Relaxed structures from a DFT study of these cases:
- a 2-atom Re cluster on hydroxylated monoclinic HfO2(-111), with 2.3 terminal OH and 2.3 bridging OH per nm²
- a single Re adatom on hydroxylated monoclinic HfO2(-111), with 2.3 terminal OH and 2.3 bridging OH per nm²
- a 3-atom Re cluster on hydroxylated monoclinic HfO2(-111), with 2.3 terminal OH and 2.3 bridging OH per nm²

They can include metastable forms and reference structures, such as a clean host or a free molecule. Learned potentials proposed many of the starting structures, and made any amorphous part.

A slab (H12Hf36O78Re2), relaxed in rev-vdW-DF2 with the first 45 atoms held:
128
Lattice="11.8704 0 0 -4.9449 11.0328 0 0 0 29.8" pbc="T T F"
H 5.752 0.768 2.002
H 0.146 4.445 2.002
H 6.412 8.123 2.002
O 6.536 0.736 2.554
O 0.931 4.414 2.554
O 7.197 8.091 2.554
H 7.313 2.318 2.788
H 1.708 5.995 2.788
H -3.897 9.673 2.788
O 7.826 3.063 3.194
O 2.221 6.74 3.194
O -3.384 10.418 3.194
O 10.59 0.437 3.717
O 4.985 4.115 3.717
O -0.62 7.792 3.717
O 4.18 0.523 3.891
O -1.425 4.201 3.891
O 4.84 7.878 3.891
O 1.743 1.993 4.308
Hf 9.5 2.306 4.263
O 8.008 5.67 4.308
Hf 3.895 5.984 4.263
O 2.403 9.348 4.308
Hf -1.71 9.662 4.263
Hf 6.26 0.164 4.484
O 8.253 0.694 4.527
Hf 3.756 2.563 4.467
Hf 0.655 3.842 4.484
O 2.648 4.372 4.527
Hf -1.849 6.241 4.467
Hf 6.92 7.519 4.484
O -2.957 8.05 4.527
Hf 4.416 9.918 4.467
Hf 0.508 0.409 4.787
Hf 6.773 4.087 4.787
Hf 1.168 7.764 4.787
O 5.818 2.115 5.187
O 0.212 5.793 5.187
O 6.478 9.47 5.187
O -0.556 2.245 5.378
O 5.71 5.923 5.378
O 0.105 9.6 5.378
O 8.502 3.201 5.728
O 2.897 6.879 5.728
O -2.708 10.556 5.728
O 3.715 2.794 6.44
O -1.913 6.442 6.446
O 4.358 10.143 6.46
O 6.632 0.157 6.827
O 1.013 3.842 6.811
O 7.279 7.528 6.808
O 0.203 0.281 6.974
O 6.456 3.975 6.957
O 0.864 7.655 6.962
Hf 5.52 1.989 7.314
Hf -0.134 5.655 7.34
Hf 6.132 9.339 7.291
O 4.223 0.415 7.568
Hf -0.271 2.284 7.614
O -1.385 4.071 7.595
Hf 5.997 5.968 7.557
O 4.865 7.768 7.597
Hf 0.39 9.639 7.576
O 9.634 1.659 7.738
O 4.021 5.362 7.738
O -1.594 9.028 7.72
Hf -2.68 10.867 7.737
Hf 8.513 3.487 7.798
Hf 2.895 7.182 7.768
Hf 2.751 3.784 7.995
Hf -2.813 7.414 8.024
Hf 8.348 0.132 8.081
O 1.79 1.808 8.327
O 7.991 5.478 8.358
O 2.408 9.162 8.398
O 7.244 1.971 8.565
O 1.617 5.63 8.567
O -3.982 9.289 8.583
O 4.512 2.936 8.883
O -1.092 6.598 8.915
O 5.199 10.247 8.934
O -0.263 2.5 9.649
O 5.996 6.321 9.625
O 0.334 9.932 9.624
O 3.186 7.215 9.942
O -2.362 10.921 9.881
O 8.9 3.658 9.951
O 2.399 3.659 10.122
O 8.006 0.001 10.181
O -3.202 7.295 10.151
Hf 1.47 1.668 10.494
Hf 7.695 5.347 10.536
Hf 2.116 9.079 10.55
Hf -3.616 9.315 10.635
Hf 4.464 3.201 10.842
Hf 1.958 5.628 10.765
O 5.628 1.423 10.903
O 6.434 3.795 10.907
O -0.058 5.037 10.884
Hf 5.154 10.509 10.899
O 0.28 0.042 11.004
Hf -1.158 7.018 11.008
O 0.873 7.492 10.982
Hf 7.645 2.022 11.086
Hf 4.97 7.126 11.127
Hf -0.597 10.878 11.126
O 6.374 8.719 11.179
Hf -1.312 3.322 11.326
O 9.724 1.392 11.436
O 3.965 5.259 11.454
O 3.251 1.657 11.63
O -1.759 9.039 11.559
O 3.908 8.966 11.634
O 0.498 2.482 12.193
O 6.494 6.205 12.224
O 1.035 10.036 12.172
O 8.725 3.521 12.477
H 1.571 10.77 12.626
H 1.009 3.094 12.755
O 7.27 1.177 12.899
O 1.624 5.187 12.851
Re -0.558 5.404 12.997
H 6.94 6.699 12.955
Re 9.092 5.343 13.089
H 2.333 5.294 13.506
H 7.95 1.329 13.576
O 8.185 6.674 14.194
H -3.128 7.242 14.753

A slab (H12Hf36O78Re3, net moment 1 μB), relaxed in r2SCAN+rVV10 with the first 45 atoms held:
129
Lattice="11.8704 0 0 -4.9449 11.0328 0 0 0 29.8" pbc="T T F"
H 5.752 0.768 2.002
H 0.146 4.445 2.002
H 6.412 8.123 2.002
O 6.536 0.736 2.554
O 0.931 4.414 2.554
O 7.197 8.091 2.554
H 7.313 2.318 2.788
H 1.708 5.995 2.788
H -3.897 9.673 2.788
O 7.826 3.063 3.194
O 2.221 6.74 3.194
O -3.384 10.418 3.194
O 10.59 0.437 3.717
O 4.985 4.115 3.717
O -0.62 7.792 3.717
O 4.18 0.523 3.891
O -1.425 4.201 3.891
O 4.84 7.878 3.891
O 1.743 1.993 4.308
Hf 9.5 2.306 4.263
O 8.008 5.67 4.308
Hf 3.895 5.984 4.263
O 2.403 9.348 4.308
Hf -1.71 9.662 4.263
Hf 6.26 0.164 4.484
O 8.253 0.694 4.527
Hf 3.756 2.563 4.467
Hf 0.655 3.842 4.484
O 2.648 4.372 4.527
Hf -1.849 6.241 4.467
Hf 6.92 7.519 4.484
O -2.957 8.05 4.527
Hf 4.416 9.918 4.467
Hf 0.508 0.409 4.787
Hf 6.773 4.087 4.787
Hf 1.168 7.764 4.787
O 5.818 2.115 5.187
O 0.212 5.793 5.187
O 6.478 9.47 5.187
O -0.556 2.245 5.378
O 5.71 5.923 5.378
O 0.105 9.6 5.378
O 8.502 3.201 5.728
O 2.897 6.879 5.728
O -2.708 10.556 5.728
O 3.691 2.781 6.436
O -1.897 6.448 6.433
O 4.369 10.14 6.431
O 6.613 0.157 6.798
O 1.013 3.819 6.799
O 7.277 7.512 6.785
O 0.204 0.303 6.94
O 6.475 3.982 6.947
O 0.866 7.649 6.947
Hf 5.46 2 7.326
Hf -0.095 5.649 7.294
Hf 6.154 9.338 7.293
Hf -0.27 2.286 7.546
Hf 5.996 5.963 7.549
Hf 0.394 9.638 7.546
O 4.219 0.4 7.579
O -1.378 4.091 7.604
O 4.88 7.774 7.582
O 9.621 1.688 7.685
Hf 8.517 3.507 7.742
O 4.032 5.355 7.71
Hf 2.912 7.157 7.747
O -1.578 9.031 7.695
Hf -2.692 10.851 7.749
Hf 8.358 0.121 7.971
Hf 2.784 3.774 8.041
Hf -2.845 7.472 7.976
O 8.037 5.487 8.346
O 2.445 9.15 8.331
O 1.741 1.792 8.368
O 7.242 1.966 8.523
O 1.639 5.614 8.513
O -3.97 9.315 8.503
O 5.19 10.351 8.848
O 4.496 2.921 8.874
O -1.073 6.631 8.854
O -0.294 2.555 9.605
O 6.009 6.316 9.566
O 0.415 9.926 9.578
O 8.834 3.535 9.909
O 3.219 7.218 9.921
O -2.366 10.894 9.909
O 8.011 0 10.086
O -3.16 7.366 10.083
O 2.432 3.635 10.174
Hf 1.445 1.678 10.49
Hf 7.735 5.4 10.48
Hf 2.163 9.037 10.456
Hf 7.573 1.982 10.719
O 5.591 1.36 10.81
O 6.49 3.826 10.767
Hf 1.976 5.662 10.843
Hf -1.116 6.889 10.807
O 6.281 8.799 10.77
Hf -3.604 9.308 10.804
Hf 5.144 10.595 10.805
O 0.004 5.072 10.859
O 0.88 7.479 10.884
O 0.232 0.113 10.952
Hf 4.508 3.227 10.992
Hf -1.277 3.482 11.075
Hf 5.035 7.219 11.053
Hf -0.58 10.776 11.093
O 9.582 1.559 11.426
O -1.532 8.91 11.438
O 4.154 5.35 11.472
O -2.353 5.342 11.564
O 3.937 9.045 11.561
O 3.1 1.373 11.8
O 0.363 2.635 12.132
O 6.715 6.409 12.091
O 1.122 9.97 12.111
H 7.235 7.136 12.517
H 0.947 3.164 12.713
O -3.886 8.764 12.74
O 7.391 2.342 12.847
O 2.029 5.697 12.813
H 1.04 9.409 12.887
Re 3.363 4.367 13.248
H -3.103 8.731 13.296
H 7.959 1.782 13.389
Re 5.508 2.929 13.565
Re 3.482 2.113 13.703
H 2.287 3.441 14.363

A slab (H12Hf36O78Re3, net moment 1 μB), relaxed in r2SCAN+rVV10 with the first 45 atoms held:
129
Lattice="11.8704 0 0 -4.9449 11.0328 0 0 0 29.8" pbc="T T F"
H 5.752 0.768 2.002
H 0.146 4.445 2.002
H 6.412 8.123 2.002
O 6.536 0.736 2.554
O 0.931 4.414 2.554
O 7.197 8.091 2.554
H 7.313 2.318 2.788
H 1.708 5.995 2.788
H -3.897 9.673 2.788
O 7.826 3.063 3.194
O 2.221 6.74 3.194
O -3.384 10.418 3.194
O 10.59 0.437 3.717
O 4.985 4.115 3.717
O -0.62 7.792 3.717
O 4.18 0.523 3.891
O -1.425 4.201 3.891
O 4.84 7.878 3.891
O 1.743 1.993 4.308
Hf 9.5 2.306 4.263
O 8.008 5.67 4.308
Hf 3.895 5.984 4.263
O 2.403 9.348 4.308
Hf -1.71 9.662 4.263
Hf 6.26 0.164 4.484
O 8.253 0.694 4.527
Hf 3.756 2.563 4.467
Hf 0.655 3.842 4.484
O 2.648 4.372 4.527
Hf -1.849 6.241 4.467
Hf 6.92 7.519 4.484
O -2.957 8.05 4.527
Hf 4.416 9.918 4.467
Hf 0.508 0.409 4.787
Hf 6.773 4.087 4.787
Hf 1.168 7.764 4.787
O 5.818 2.115 5.187
O 0.212 5.793 5.187
O 6.478 9.47 5.187
O -0.556 2.245 5.378
O 5.71 5.923 5.378
O 0.105 9.6 5.378
O 8.502 3.201 5.728
O 2.897 6.879 5.728
O -2.708 10.556 5.728
O 3.691 2.761 6.423
O -1.91 6.455 6.439
O 4.367 10.128 6.434
O 6.624 0.135 6.802
O 1.002 3.832 6.779
O 7.277 7.517 6.802
O 0.192 0.299 6.937
O 6.48 3.985 6.942
O 0.867 7.652 6.948
Hf 5.478 1.971 7.295
Hf -0.115 5.661 7.293
Hf 6.164 9.337 7.302
Hf -0.274 2.283 7.531
Hf 5.997 5.963 7.548
O 4.234 0.395 7.574
O -1.383 4.09 7.617
O 4.882 7.769 7.604
Hf 0.387 9.628 7.586
O 9.619 1.678 7.685
Hf 8.514 3.507 7.743
O 4.029 5.354 7.685
O -1.585 9.039 7.68
Hf -2.692 10.858 7.748
Hf 2.909 7.157 7.756
Hf 8.36 0.104 7.974
Hf 2.766 3.788 7.984
Hf -2.853 7.502 8.012
O 1.737 1.814 8.327
O 8.033 5.488 8.363
O 2.445 9.13 8.37
O 7.241 1.958 8.515
O 1.626 5.618 8.509
O -3.964 9.341 8.529
O 4.527 2.952 8.805
O -1.07 6.671 8.854
O 5.173 10.316 8.854
O -0.295 2.519 9.594
O 5.964 6.263 9.585
O 0.375 9.829 9.629
O 8.839 3.514 9.904
O -2.303 10.998 9.864
O 3.213 7.159 9.952
O 2.465 3.648 10.091
O -3.195 7.379 10.114
O 3.061 11.02 10.096
Hf 1.439 1.665 10.457
Hf 7.753 5.412 10.488
Hf 2.116 8.991 10.494
O 5.546 1.351 10.704
Hf 7.554 1.948 10.708
O -0.028 5.027 10.744
Hf 4.549 3.245 10.825
O 6.523 3.816 10.786
Hf -1.131 6.872 10.81
O 6.284 8.793 10.83
Hf 5.119 10.574 10.804
O 0.171 0.133 10.851
Hf 1.936 5.58 10.851
Hf -3.57 9.392 10.94
O 0.899 7.403 11.034
Hf -1.282 3.447 11.055
Hf 5.042 7.213 11.059
Hf -0.642 10.762 11.186
O -1.509 8.846 11.359
O 9.56 1.571 11.466
O -2.351 5.319 11.581
O 4.063 5.292 11.598
O 3.91 9.025 11.573
O 0.47 2.696 12.122
O 6.694 6.385 12.098
O 1.113 9.978 12.139
O 2.445 0.168 12.303
H 0.934 3.516 12.477
H 7.221 7.109 12.531
O 1.817 4.918 12.74
H 1.613 10.556 12.727
O 7.149 1.925 12.843
O 7.964 8.65 12.786
Re 3.087 1.884 12.926
H 7.926 2.041 13.402
Re 5.168 2.545 13.442
Re 3.576 4.28 13.434
H -3.195 8.762 13.422
H 3.205 4.292 15.067

A slab (H12Hf36O78Re3, net moment 1 μB), relaxed in r2SCAN+rVV10 with the first 45 atoms held:
129
Lattice="11.8704 0 0 -4.9449 11.0328 0 0 0 29.8" pbc="T T F"
H 5.752 0.768 2.002
H 0.146 4.445 2.002
H 6.412 8.123 2.002
O 6.536 0.736 2.554
O 0.931 4.414 2.554
O 7.197 8.091 2.554
H 7.313 2.318 2.788
H 1.708 5.995 2.788
H -3.897 9.673 2.788
O 7.826 3.063 3.194
O 2.221 6.74 3.194
O -3.384 10.418 3.194
O 10.59 0.437 3.717
O 4.985 4.115 3.717
O -0.62 7.792 3.717
O 4.18 0.523 3.891
O -1.425 4.201 3.891
O 4.84 7.878 3.891
O 1.743 1.993 4.308
Hf 9.5 2.306 4.263
O 8.008 5.67 4.308
Hf 3.895 5.984 4.263
O 2.403 9.348 4.308
Hf -1.71 9.662 4.263
Hf 6.26 0.164 4.484
O 8.253 0.694 4.527
Hf 3.756 2.563 4.467
Hf 0.655 3.842 4.484
O 2.648 4.372 4.527
Hf -1.849 6.241 4.467
Hf 6.92 7.519 4.484
O -2.957 8.05 4.527
Hf 4.416 9.918 4.467
Hf 0.508 0.409 4.787
Hf 6.773 4.087 4.787
Hf 1.168 7.764 4.787
O 5.818 2.115 5.187
O 0.212 5.793 5.187
O 6.478 9.47 5.187
O -0.556 2.245 5.378
O 5.71 5.923 5.378
O 0.105 9.6 5.378
O 8.502 3.201 5.728
O 2.897 6.879 5.728
O -2.708 10.556 5.728
O 3.695 2.775 6.429
O -1.898 6.445 6.429
O 4.365 10.134 6.437
O 6.616 0.148 6.796
O 1.015 3.821 6.797
O 7.275 7.526 6.792
O 0.202 0.293 6.94
O 0.867 7.656 6.942
O 6.471 3.98 6.954
Hf 5.481 1.992 7.306
Hf -0.097 5.647 7.289
Hf 6.142 9.337 7.293
Hf 0.391 9.635 7.546
O 4.22 0.403 7.585
Hf -0.269 2.28 7.553
O -1.375 4.089 7.602
Hf 5.993 5.97 7.588
O 4.873 7.777 7.578
O 9.626 1.675 7.674
Hf 8.516 3.5 7.746
O 4.034 5.362 7.725
O -1.595 9.039 7.681
Hf -2.693 10.866 7.735
Hf 2.914 7.176 7.757
Hf 8.362 0.114 7.987
Hf 2.776 3.78 8.017
Hf -2.843 7.465 7.963
O 8.054 5.487 8.327
O 1.75 1.792 8.35
O 2.428 9.16 8.354
O 7.249 1.945 8.513
O 1.642 5.632 8.496
O -3.989 9.317 8.542
O 4.504 2.919 8.846
O -1.056 6.667 8.836
O 5.208 10.336 8.879
O -0.311 2.509 9.602
O 6.044 6.37 9.589
O 0.371 9.893 9.585
O 8.87 3.525 9.893
O -2.402 10.882 9.883
O 3.2 7.264 9.955
O 8.024 0.006 10.096
O 2.382 3.623 10.111
O -3.153 7.367 10.07
Hf 1.479 1.698 10.505
Hf 7.732 5.392 10.459
Hf 2.137 9.042 10.502
O 6.516 3.786 10.628
Hf 7.588 1.972 10.728
O -0.02 5.074 10.744
Hf -3.623 9.323 10.691
O 5.635 1.352 10.796
Hf 1.962 5.632 10.776
Hf -1.117 6.889 10.792
Hf 5.146 10.594 10.843
Hf 4.502 3.166 10.891
O 6.278 8.798 10.912
O 0.256 0.107 11.028
O 0.868 7.473 10.964
Hf -1.263 3.484 11.06
O 4.109 5.215 11.086
Hf -0.614 10.819 11.05
Hf 4.984 7.184 11.17
O -1.617 8.956 11.446
O 9.577 1.587 11.486
O 3.251 1.573 11.58
O -2.338 5.352 11.56
O 3.909 9.087 11.586
O 0.43 2.72 12.117
O 6.806 6.393 12.078
O 1.044 10.015 12.135
H 0.969 3.401 12.566
O 2.007 5.168 12.687
H 7.564 7.742 12.707
H 1.548 10.647 12.666
O -3.835 8.617 12.821
O 7.152 1.887 12.88
H -2.965 8.441 13.2
Re 3.89 5.111 13.274
H 7.974 1.954 13.384
Re 5.717 3.296 13.612
Re 6.124 5.444 13.692
H 3.341 5.249 14.84

A slab (H12Hf36O78Re3, net moment 1 μB), relaxed in PBEsol with the first 45 atoms held:
129
Lattice="11.8704 0 0 -4.9449 11.0328 0 0 0 29.8" pbc="T T F"
H 5.752 0.768 2.002
H 0.146 4.445 2.002
H 6.412 8.123 2.002
O 6.536 0.736 2.554
O 0.931 4.414 2.554
O 7.197 8.091 2.554
H 7.313 2.318 2.788
H 1.708 5.995 2.788
H -3.897 9.673 2.788
O 7.826 3.063 3.194
O 2.221 6.74 3.194
O -3.384 10.418 3.194
O 10.59 0.437 3.717
O 4.985 4.115 3.717
O -0.62 7.792 3.717
O 4.18 0.523 3.891
O -1.425 4.201 3.891
O 4.84 7.878 3.891
O 1.743 1.993 4.308
Hf 9.5 2.306 4.263
O 8.008 5.67 4.308
Hf 3.895 5.984 4.263
O 2.403 9.348 4.308
Hf -1.71 9.662 4.263
Hf 6.26 0.164 4.484
O 8.253 0.694 4.527
Hf 3.756 2.563 4.467
Hf 0.655 3.842 4.484
O 2.648 4.372 4.527
Hf -1.849 6.241 4.467
Hf 6.92 7.519 4.484
O -2.957 8.05 4.527
Hf 4.416 9.918 4.467
Hf 0.508 0.409 4.787
Hf 6.773 4.087 4.787
Hf 1.168 7.764 4.787
O 5.818 2.115 5.187
O 0.212 5.793 5.187
O 6.478 9.47 5.187
O -0.556 2.245 5.378
O 5.71 5.923 5.378
O 0.105 9.6 5.378
O 8.502 3.201 5.728
O 2.897 6.879 5.728
O -2.708 10.556 5.728
O 3.693 2.766 6.421
O -1.908 6.461 6.438
O 4.369 10.135 6.433
O 6.624 0.137 6.805
O 1.003 3.837 6.779
O 7.278 7.521 6.803
O 0.195 0.3 6.935
O 6.483 3.987 6.939
O 0.872 7.652 6.947
Hf 5.478 1.966 7.288
Hf -0.115 5.659 7.285
Hf 6.162 9.335 7.295
Hf -0.272 2.288 7.526
Hf 6.002 5.968 7.546
O 4.231 0.394 7.571
O -1.387 4.092 7.601
O 4.879 7.77 7.592
Hf 0.392 9.631 7.588
O 9.622 1.682 7.694
Hf 8.509 3.509 7.745
O 4.032 5.357 7.691
O -1.583 9.042 7.687
Hf -2.696 10.858 7.748
Hf 2.906 7.156 7.757
Hf 8.362 0.111 7.979
Hf 2.769 3.793 7.985
Hf -2.852 7.508 8.015
O 1.732 1.817 8.324
O 8.027 5.492 8.365
O 2.445 9.13 8.372
O 7.242 1.96 8.513
O 1.626 5.617 8.515
O -3.965 9.341 8.532
O 4.524 2.941 8.8
O -1.07 6.666 8.849
O 5.171 10.312 8.85
O -0.299 2.538 9.587
O 5.963 6.279 9.582
O 0.382 9.841 9.625
O 8.834 3.519 9.908
O -2.309 11.001 9.865
O 3.213 7.154 9.957
O 2.473 3.655 10.086
O -3.189 7.386 10.11
O 3.063 11.027 10.094
Hf 1.429 1.674 10.449
Hf 7.75 5.42 10.492
Hf 2.113 8.992 10.495
O 5.552 1.348 10.698
Hf 7.557 1.957 10.707
O 0.164 0.142 10.842
Hf 4.55 3.232 10.818
O 6.518 3.824 10.796
O -0.022 5.039 10.763
Hf 1.941 5.583 10.842
Hf -1.132 6.873 10.803
O 6.286 8.81 10.847
Hf 5.113 10.578 10.798
Hf -3.564 9.403 10.936
O 0.903 7.404 11.046
Hf -1.276 3.45 11.06
Hf 5.051 7.22 11.065
Hf -0.644 10.766 11.186
O -1.506 8.847 11.361
O 9.556 1.581 11.468
O -2.346 5.325 11.572
O 4.054 5.302 11.625
O 3.912 9.03 11.563
O 0.482 2.711 12.106
O 6.707 6.412 12.086
O 1.117 9.989 12.136
O 2.424 0.134 12.311
H 0.974 3.566 12.451
H 7.251 7.182 12.497
O 1.807 4.837 12.726
H 1.618 10.638 12.666
O 7.127 1.877 12.84
O 7.972 8.586 12.763
Re 3.064 1.855 12.894
H 7.911 2.028 13.402
Re 5.153 2.514 13.413
Re 3.583 4.247 13.401
H -3.161 8.64 13.393
H 3.251 4.251 15.052

A slab (H12Hf36O78Re3, net moment 1 μB), relaxed in rev-vdW-DF2 with the first 45 atoms held:
129
Lattice="11.8704 0 0 -4.9449 11.0328 0 0 0 29.8" pbc="T T F"
H 5.752 0.768 2.002
H 0.146 4.445 2.002
H 6.412 8.123 2.002
O 6.536 0.736 2.554
O 0.931 4.414 2.554
O 7.197 8.091 2.554
H 7.313 2.318 2.788
H 1.708 5.995 2.788
H -3.897 9.673 2.788
O 7.826 3.063 3.194
O 2.221 6.74 3.194
O -3.384 10.418 3.194
O 10.59 0.437 3.717
O 4.985 4.115 3.717
O -0.62 7.792 3.717
O 4.18 0.523 3.891
O -1.425 4.201 3.891
O 4.84 7.878 3.891
O 1.743 1.993 4.308
Hf 9.5 2.306 4.263
O 8.008 5.67 4.308
Hf 3.895 5.984 4.263
O 2.403 9.348 4.308
Hf -1.71 9.662 4.263
Hf 6.26 0.164 4.484
O 8.253 0.694 4.527
Hf 3.756 2.563 4.467
Hf 0.655 3.842 4.484
O 2.648 4.372 4.527
Hf -1.849 6.241 4.467
Hf 6.92 7.519 4.484
O -2.957 8.05 4.527
Hf 4.416 9.918 4.467
Hf 0.508 0.409 4.787
Hf 6.773 4.087 4.787
Hf 1.168 7.764 4.787
O 5.818 2.115 5.187
O 0.212 5.793 5.187
O 6.478 9.47 5.187
O -0.556 2.245 5.378
O 5.71 5.923 5.378
O 0.105 9.6 5.378
O 8.502 3.201 5.728
O 2.897 6.879 5.728
O -2.708 10.556 5.728
O 3.687 2.761 6.438
O 4.363 10.128 6.448
O -1.914 6.455 6.454
O 6.626 0.135 6.82
O 1.006 3.832 6.795
O 7.281 7.516 6.818
O 0.193 0.296 6.954
O 6.479 3.981 6.958
O 0.867 7.649 6.965
Hf 5.478 1.971 7.312
Hf -0.116 5.66 7.307
Hf 6.163 9.336 7.317
O 4.23 0.393 7.602
Hf -0.272 2.282 7.555
O -1.387 4.089 7.637
Hf 6 5.963 7.573
O 4.878 7.766 7.622
Hf 0.39 9.627 7.615
O 9.619 1.672 7.704
O 4.029 5.348 7.701
O -1.585 9.033 7.699
Hf 8.508 3.499 7.763
Hf 2.903 7.149 7.775
Hf -2.698 10.85 7.769
Hf 8.358 0.098 8.009
Hf 2.765 3.782 8.019
Hf -2.855 7.496 8.048
O 1.737 1.809 8.361
O 8.031 5.484 8.397
O 2.444 9.125 8.403
O 1.622 5.61 8.546
O 7.236 1.95 8.554
O -3.969 9.334 8.564
O 4.531 2.943 8.846
O -1.067 6.664 8.892
O 5.176 10.308 8.893
O -0.303 2.511 9.632
O 5.957 6.258 9.625
O 0.369 9.817 9.67
O 8.838 3.508 9.943
O -2.305 10.99 9.91
O 3.214 7.149 9.992
O 2.465 3.639 10.142
O 3.057 11.01 10.143
O -3.196 7.374 10.164
Hf 1.437 1.66 10.505
Hf 7.751 5.403 10.537
Hf 2.115 8.98 10.543
O 5.545 1.339 10.761
Hf 7.553 1.942 10.767
O 6.517 3.81 10.848
O -0.027 5.015 10.796
O 0.166 0.129 10.915
Hf 4.542 3.226 10.882
Hf 1.938 5.571 10.912
Hf -1.133 6.857 10.861
O 6.286 8.784 10.886
Hf 5.114 10.562 10.855
Hf -3.57 9.386 11.014
Hf -1.286 3.432 11.115
Hf 5.041 7.199 11.121
O 0.899 7.394 11.102
Hf -0.644 10.749 11.248
O -1.507 8.831 11.433
O 9.556 1.561 11.533
O -2.353 5.305 11.649
O 3.907 9.012 11.642
O 4.06 5.283 11.671
O 0.466 2.687 12.187
O 6.697 6.372 12.163
O 1.118 9.969 12.206
O 2.438 0.143 12.372
H 0.934 3.522 12.544
H 7.228 7.108 12.605
O 1.806 4.888 12.812
H 1.629 10.561 12.786
O 7.152 1.909 12.917
O 7.957 8.629 12.867
Re 3.074 1.867 12.993
H 7.939 2.039 13.478
Re 5.167 2.541 13.522
Re 3.581 4.272 13.512
H -3.202 8.73 13.519
H 3.227 4.31 15.161
